First-principles data

Q: What does PBEsol give for the (001) face of Nb-Sn compound NbSn2 in I4/mmm (13.9 Å thick film)?
A: The WF is 3.97 eV.

Task: estimate the PBEsol result for the (100) face of yttrium germanide YGe in Pnma (7.9 Å thick film).
Answer: WF 2.53 eV

Q: What does r2SCAN give for the (100) face of Y-Ru-Zn compound YRuZn2 in I4/mmm (4.0 Å thick film)?
A: The WF is 2.63 eV.

Task: estimate the v2-sregTM result for the (10-10) face of vanadium molybdenum antimonide V3Mo3Sb2 in R32 (10.1 Å thick film).
Answer: WF 4.21 eV

Task: estimate the HSE06 result for the ordered Ba0.5Ca0.5Au(110) surface in Fm-3m (5.3 Å thick film) (remark: doubtful).
Answer: WF 2.11 eV

Task: estimate the r2SCAN+SOC result for the C14 Laves phase ScTc2(10-10) surface (9.0 Å thick film).
Answer: WF 3.60 eV

Task: estimate the r2SCAN+rVV10 result for the (110) face of Ta-Au compound Ta3Au in P4/mmm (4.8 Å thick film).
Answer: WF 4.58 eV

Task: estimate the r2SCAN result for the (11-20) surface of Mg2InN in P63/mmc (8.0 Å film).
Answer: WF 3.84 eV

Task: estimate the HSE06 result for the (110) face of Co-Ga compound Co7Ga3 in C2/m (7.6 Å thick film) (remark: doubtful).
Answer: WF 4.17 eV

Q: What does r2SCAN give for the (10-10) face of Y-Ni-Ga-Al compound YNi4GaAl2 in R-3m (3.5 Å thick film)?
A: The WF is 3.59 eV.

Q: What does SG4 give for the point defect In_Hg in a sheet of HgPF6Br (In doping level: 25%) (remark: doubtful)?
A: The WF is 7.41 eV.

Q: What does LDA give for the (100) face of V-Al compound V5Al in Cmmm (4.3 Å thick film)?
A: The WF is 5.09 eV.